First-principles data

* RhBO3 (R-3c): B3LYP calculated bandgap energy 3.34 eV
* Cr2TiO8 (C2/m): HSE06 calculated minimum vertical gap between the valence and conduction bands 2.76 eV
* NiHf6Te8 (R-3), (2-1-13) face, no spin: r2SCAN E_vac − EF 4.12 eV
* BiMg7AlTe7 (R3m): HSE06 calculated energy gap including spin-orbit interaction 1.10 eV
* Y2Th4SnSe12 (C2/m): r2SCAN+rVV10 net magnetization 0.00 μB/atom
* Sr2ThSi4O12 (P4/nbm): r2SCAN volume 13.8 Å³ per atom
* CaMgW2O8 (P21/c): an estimate of Ce³⁺'s light (r2SCAN+U ΔSCF and a learned potential's force constants, scaled to measurement) estimated Ce³⁺ 5d→4f emission energy 2.79 eV
* Cs9K3Fe2W4O24 (P-3m1), Va_O× defect, O-rich: r2SCAN+U E_f 0.97 eV
* HfW8 (I4/mmm): r2SCAN elastic shear modulus 141 GPa, elastic modulus (E) 362 GPa
* Ba2Sr2Be2(CN2)3N2 (P4/mbm): HSE06 calculated minimum vertical gap between the valence and conduction bands 3.47 eV, calculated energy gap including spin-orbit interaction 3.42 eV
* Sr3AlN3 (P21/c), (1 1 0) face: r2SCAN+rVV10 (remark: may be polar) E_surf 1.02 J/m2
* Cu2Mg13O16 (C2/m), (001) surface: r2SCAN+U+rVV10 ionization potential 7.31 eV
* langasite-type Ca3Al3NbSi2O14: HSE06 calculated minimum vertical gap between the valence and conduction bands 5.78 eV, calculated density 3.49 g/cc, E_hull (compound itself excluded from the hull) 4 meV per atom
* LiSbS2 (C2/m): HSE06 calculated minimum vertical gap between the valence and conduction bands 2.32 eV
* CoGa2Al (Cmcm), (1 3 0) face: r2SCAN E_vac − EF 4.44 eV
* ZrPt (P63/mmc): r2SCAN calculated density 11.59 g/cc, E_hull (compound itself excluded from the hull) 261 meV per atom, cohesive energy (E_coh) 6.63 eV/atom, DOS(EF) 0.56 per eV per atom